DFT results

1. amorphous InGaZnO4, O atom (neighbours Ga at 1.85 Å (which has 5 O), Ga at 1.89 Å (5 O), Zn at 1.92 Å (5 O); 3.03 Å from the defect) at an O vacancy holding two H (charge 0; as two H on metals; the missing O was bonded to 1 Ga and 2 Zn; nearest metals Zn at 1.5 Å, Zn at 2.7 Å, Zn at 2.8 Å, Zn at 3.5 Å and Ga at 3.5 Å): HSE06 ΔSCF on r2SCAN geometries (remark: not checked against measurements; a learned potential made the glass; the structure isn't a minimum in HSE06; includes a lasting rearrangement of the glass) ΔBE(O 1s) relative to the O mean in the defect-free film -0.33 eV
2. amorphous In-Zn-O with In:Zn = 1:1, O atom (neighbours Zn at 1.93 Å (which has 4 O), Zn at 1.96 Å (4 O), Zn at 2.01 Å (4 O), In at 2.22 Å (6 O)), pristine, quenched model 3: HSE06 ΔSCF on r2SCAN geometries (remark: not checked against measurements; a learned potential made the glass) ΔBE(O 1s) relative to the O mean in the defect-free film -0.18 eV
3. amorphous Al2O3 between Mo(110) electrodes with 6.2 more O per nm², O atom (bonded to 1 Si at 1.63 Å and 2 Al at 1.78 to 2.00 Å; bonded to the added Si; 3.3 Å into the amorphous Al2O3 from the electrode's outer plane) at Si on Al's site (2.9 Å into the amorphous Al2O3 from the electrode's outer plane) in a stack: PBEsol ΔSCF on r2SCAN geometries (remark: atoms' shifts narrowly missed their lab check; one small model of the interface; the stack has a lower, rebuilt form; includes a wider rearrangement of the stack) ΔEB(O 1s) relative to the same atom in the defect-free system 1.82 eV, O 1s ΔBE, initial-state part (with defect minus without, same atom) 1.61 eV, O 1s ΔBE, final-state part (with defect minus without, same atom) 0.21 eV
4. bare Mo(110), O atom (bonded to C, and to 3 Mo of the surface) of intact adsorbed acetic acid, coverage 0.89 per nm²: RPBE ΔSCF on r2SCAN+rVV10 geometries (remark: not checked against measurements) ΔEB(O 1s) relative to C-bonded O in AcOH gas with the surface's pre-adsorption work function added -1.85 eV
5. amorphous In-Ga-Zn-O (In:Ga:Zn = 1:3:6), O atom (of a hydroxyl; neighbours Ga at 1.89 Å (which has 4 O), Zn at 2.06 Å (4 O); H at 0.965 Å; 0.97 Å from the defect) at interstitial H (charge +1; as a hydroxyl; nearest metals Ga at 2.4 Å, Zn at 2.6 Å, Zn at 2.7 Å, Zn at 2.8 Å and Ga at 3.2 Å): HSE06 ΔSCF on r2SCAN geometries (remark: a learned potential made the glass; without the cell's charged background, about 0.2 eV higher per unit of positive charge) ΔBE(O 1s) relative to the O mean in the defect-free film 1.83 eV
6. (-111)-oriented monoclinic HfO2 after surface hydroxylation (2.3 × 10¹⁴ terminal and 2.3 × 10¹⁴ bridging OH groups/cm²), O atom (in C4H10O3P; bonded to P, and to Hf of the surface; one of 2 alike) of reacted BuPO3H2 (split into C4H10O3P (on Hf) and H (on O)), surface concentration Γ = 0.76 nm⁻²: PBEsol ΔSCF on r2SCAN+rVV10 geometries (remark: not checked against measurements; other products may be lower) core-level O 1s binding-energy shift (relative to O bonded to P in gaseous BuPO3H2) -0.45 eV
7. amorphous In-Zn-O with In:Zn = 2:1, O atom (of a hydroxyl; neighbours Zn at 2.05 Å (which has 4 O), In at 2.21 Å (6 O), Zn at 2.30 Å (5 O); H at 0.996 Å; 1.0 Å from the defect) at interstitial H (charge +1; as a hydroxyl; nearest metals Zn at 2.4 Å, In at 2.7 Å, In at 2.7 Å, Zn at 2.8 Å and In at 2.9 Å): r2SCAN ΔSCF (remark: a learned potential made the glass; includes a lasting rearrangement of the glass; without the cell's charged background, about 0.2 eV higher per unit of positive charge) ΔBE(O 1s) relative to the O mean in the defect-free film 1.32 eV
8. (101)-oriented α-cristobalite SiO2 with a single-silanol surface concentration of 4.9 × 10¹⁴ cm⁻², O atom (in Cl3H2HfO3Sn; bonded to H and Sn; accepting an H bond from O) of the adsorbed product of the step Sn-O-H* + HfCl4 → Sn-O-HfCl3* + HCl (earlier: SnCl4 binds at O-H and loses Cl as HCl, then H2O replaces the grafted group's Cl with OH, releasing HCl (three times)), surface concentration Γ = 0.61 nm⁻²: HSE06 ΔSCF on r2SCAN+rVV10 geometries (remark: not checked against measurements; the product may have lower forms) O 1s XPS peak shift in binding energy, referenced to O with 2 bonded H neighbours in H2O vapour -1.21 eV
9. amorphous Ga-Zn-O with Ga:Zn = 5:1, O atom (neighbours Ga at 1.84 Å (which has 4 O), Ga at 1.91 Å (3 O), Ga at 1.96 Å (5 O); 3.35 Å from the defect) at an O vacancy holding one H (charge -1; as H on metal; the missing O was bonded to 3 Ga; nearest metals Ga at 1.6 Å, Ga at 1.8 Å, Ga at 2.1 Å, Ga at 3.4 Å and Ga at 3.4 Å): LAK ΔSCF on r2SCAN geometries (remark: not checked against measurements; a learned potential made the glass; metals trap two of the electrons, and in HSE06 such forms are almost never as stable as charge +1; without the cell's charged background, about 0.2 eV higher per unit of positive charge) ΔBE(O 1s) relative to the O mean in the defect-free film -0.22 eV
10. amorphous In-Ga-Zn-O (In:Ga:Zn = 1:3:2), O atom (neighbours Ga at 1.85 Å (which has 4 O), Ga at 1.89 Å (4 O), Zn at 1.98 Å (4 O)), pristine, quenched model 1: LAK ΔSCF on r2SCAN geometries (remark: not checked against measurements; a learned potential made the glass) ΔBE(O 1s) relative to the O mean in the defect-free film 0.12 eV
11. non-crystalline Si3N4 functionalized with NH2 at 4.3 groups/nm² and NH at 4.3 groups/nm², O atom (bonded to Ru; accepting 2 H bonds from N) of intact adsorbed RuO4, surface concentration Γ = 0.86 nm⁻²: HSE06 ΔSCF on r2SCAN+rVV10 geometries (remark: not checked against measurements; one small patch, and a learned potential made the glass; the surface is metastable, as it has a lower form; a bond of the surface opens; less sure, as electrons probably drifted into a level that the hole pulls down) O 1s core-level shift (CLS) from the line of O bound to Ru in gas-phase RuO4 -4.61 eV
12. Ga2O3 in the amorphous state, O atom (neighbours Ga at 1.87 Å (which has 4 O), Ga at 1.91 Å (4 O), Ga at 1.93 Å (5 O); 2.3 Å from the defect) at an O vacancy (charge +2; the missing O was bonded to 3 Ga; nearest metals Ga at 2.0 Å, Ga at 2.1 Å, Ga at 2.7 Å, Ga at 3.0 Å and Ga at 3.0 Å): HSE06 ΔSCF on r2SCAN geometries (remark: not checked against measurements; a learned potential made the glass; without the cell's charged background, about 0.2 eV higher per unit of positive charge) ΔBE(O 1s) relative to the O mean in the defect-free film 0.73 eV
13. adsorbate-free Si(100) with buckled Si-Si dimers in a p(2×2) arrangement, O atom (in CHO2; bonded to C, and to Si of the surface) of reacted HCOOH (split into CHO2 (on Si) and H (on Si)), surface concentration Γ = 0.85 nm⁻²: PBEsol ΔSCF on r2SCAN+rVV10 geometries (remark: not checked against measurements; other products may be lower) O 1s core-level shift (CLS) from the line of O bound to C in gas-phase HCOOH -1.26 eV
14. sapphire (Al2O3), substitutional Hg on the Al site (Hg(Al)), charge -1, atom: O with 3 Al at 1.80 to 1.91 Å, 2.5 Å from the defect: PBEsol ΔSCF on r2SCAN geometries (remark: such values missed their lab check) EB(O 1s) − EB(O 1s, perfect crystal) -1.18 eV
15. amorphous Al2O3 between Ru(0001) electrodes, O atom (bonded to 4 Al at 1.91 to 1.98 Å; 4.7 Å into the amorphous Al2O3 from the electrode's outer plane) in a stack: r2SCAN ΔSCF (remark: atoms' shifts narrowly missed their lab check; one small model of the interface; the stack has a lower, rebuilt form; the shift's zero is unsure by a few tenths of an eV) O 1s XPS chemical shift referenced to the average binding energy of amorphous Al2O3 sites 3 to 5.5 Å from the metal 0.40 eV
16. a-SiO2/a-InGaZnO4 stack (model 2), O atom (bonded to 2 Si at 1.60 to 1.62 Å with an angle of 159°; 2.1 Å from the defect's centre; 2.5 Å into the amorphous SiO2 from the interface) at an O vacancy (charge 0; 0.4 Å into the amorphous SiO2 from the interface) in a stack: r2SCAN ΔSCF on HSE06 geometries (remark: atoms' shifts narrowly missed their lab check; one small model of the interface; includes a wider rearrangement of the stack) ΔEB(O 1s) relative to the same atom in the defect-free system -0.73 eV
17. orthorhombic-phase (100) HfO2 on top of a-Al2O3, O atom (bonded to 2 Al at 1.83 to 1.98 Å and 2 Hf at 2.12 to 2.25 Å; at the interface) in a stack: HSE06 ΔSCF (remark: atoms' shifts narrowly missed their lab check; one small model of the interface) ΔBE(O 1s) vs. the o-HfO2 interior mean 0.89 eV
18. Al2O3 layer on the (0001) surface of Al0.25Ga0.75N, O atom (bonded to 3 Al at 1.82 to 1.91 Å; 5.2 Å from the defect's centre; 1.4 Å into the amorphous Al2O3 from the interface at the N face (000-1) of Al0.25Ga0.75N) at an O vacancy (charge +2; 2.9 Å into the amorphous Al2O3 from the interface at the N face (000-1) of Al0.25Ga0.75N) in a stack: HSE06 ΔSCF (remark: atoms' shifts narrowly missed their lab check; one small model of the interface; the glass has partly ordered; includes a wider rearrangement of the stack; atoms move off their sites) O 1s chemical shift from the average binding energy in the bulk-like region of the amorphous Al2O3 in the absence of the defect 1.58 eV
19. a-HfO2/a-In2O3 stack, O atom (bonded to 4 In at 2.07 to 2.23 Å; 6.7 Å into the amorphous In2O3 from the interface) in a stack: PBEsol ΔSCF on HSE06 geometries (remark: atoms' shifts narrowly missed their lab check; one small model of the interface) core-level shift (CLS) of O 1s from its mean binding energy at interior sites of the amorphous In2O3 0.29 eV, initial-state O 1s core-level shift with respect to the average line position inside the a-In2O3 0.21 eV, final-state part of the O 1s CLS (vs. a-In2O3 interior mean) 0.08 eV
20. H-terminated 4H-SiC(0001) (one H per surface Si), O atom (in HO2; bonded to O, and to Si of the surface; accepting an H bond from O) of reacted O3 (split into OH (with H from the slab, on Si) and HO2 (with H from the slab, on Si)), surface concentration Γ = 1.02 nm⁻²: r2SCAN ΔSCF on r2SCAN+rVV10 geometries (remark: not checked against measurements; other products may be lower; less sure, as electrons probably drifted into a level that the hole pulls down) core-level O 1s binding-energy shift (relative to O bonded to 2 O in gaseous O3) -9.13 eV, final-state (screening) part of the O 1s shift (relative to O bonded to 2 O in gaseous O3) -3.01 eV
21. wurtzite ZnO, substitutional N on the O site (N(O)), charge -1, atom: O with 4 Zn at 1.95 to 2.02 Å, 3.2 Å from the defect: PBEsol ΔSCF on r2SCAN geometries (remark: such values missed their lab check) EB(O 1s) − EB(O 1s, perfect crystal) -0.51 eV
22. amorphous HfO2 sandwiched between two Ru(0001) electrodes, O atom (bonded to 2 Hf at 1.99 to 2.12 Å and 1 Ru at 2.30 Å; 1.9 Å into the amorphous HfO2 from the electrode's outer plane) in a stack: PBEsol ΔSCF on r2SCAN geometries (remark: atoms' shifts narrowly missed their lab check; one small model of the interface; the stack has a lower, rebuilt form; the shift's zero is unsure by a few tenths of an eV) O 1s XPS chemical shift referenced to the average binding energy of amorphous HfO2 sites 3 to 5.5 Å from the metal 0.12 eV, O 1s BE shift excluding final-state screening, referenced to the mean line of the amorphous HfO2 region 3 to 5.5 Å from the metal 0.98 eV, O 1s binding-energy shift due to final-state effects (reference: average line in amorphous HfO2, 3 to 5.5 Å from the metal) -0.86 eV
23. Si(001)/SiO2/HfO2 structure with aluminum incorporated in the gate dielectric, O atom (bonded to 1 Al at 1.80 Å and 2 Hf at 2.10 to 2.13 Å; 2.5 Å into the amorphous HfO2 from the SiO2/HfO2 interface nearest the channel's lower face) in a stack: PBEsol ΔSCF on HSE06 geometries (remark: atoms' shifts narrowly missed their lab check; one small model of the interface; a final state kept from drawing electrons into an empty level; includes this model's interface dipole) shift in oxygen 1s binding energy from the average for atoms inside the amorphous SiO2 layer atop the channel -0.20 eV, O 1s core-level shift in the initial-state approximation, relative to the average for atoms inside the amorphous SiO2 covering the top face of the channel 0.83 eV, O 1s BE shift due to final-state effects, relative to the average line inside the amorphous SiO2 layer on the upper side of the channel -1.03 eV
24. SiO2 on Si(001) (model 3), O atom (bonded to 2 Si at 1.63 to 1.66 Å with an angle of 130°; 3.4 Å from the defect's centre; 0.8 Å into the amorphous SiO2 from the interface) at a Si dangling bond (backed by three Si) (charge 0; spin moment 1 μB; 0.9 Å into the Si from the interface) in a stack: r2SCAN ΔSCF on HSE06 geometries (remark: atoms' shifts narrowly missed their lab check; one small model of the interface; the mean of any spin-split line) ΔEB(O 1s) relative to the same atom in the defect-free system 0.00 eV